Calculations on a (11-20) slab of hexagonal CoAg (P-6m2, hexagonal) (5.4 Å film) with GGA-PBE yield a specific surface energy of 1.03 J/m^2.